We ran r2SCAN on V4Os (I4/m) and found that its mean E$_{vac}$ for a set of vacancies is 3.45 eV.